Crystal; Symmetry; Theory; Result
C6H3CsN2O6; P-1; r²SCAN+rVV10 shifted to the HSE06 gap; "refractive index at 589 nm nearly parallel to a* 1.54; refractive index n at 26° from [010] (λ = 589 nm) 2.08; refractive index (589 nm, 28° from c) 2.98"
TiO(IO3)2; Cmc2_1; r²SCAN+rVV10; "hole effective mass along the b axis 0.40 m_e; hole effective mass along the a axis 2.6 m_e; c-axis hole effective mass 5.0 m_e"
Ta2Ru3Pt2; C2/m; r2SCAN; "Fermi-level DOS including spin-orbit effects 0.68 per eV per atom; binding energy per atom relative to free atoms (SOC included) 6.68 eV atom⁻¹"
PdSnSb; F-43m; r2SCAN; "interband ε_2 at 3 eV 11; interband ε_2 at 5 eV 7.6"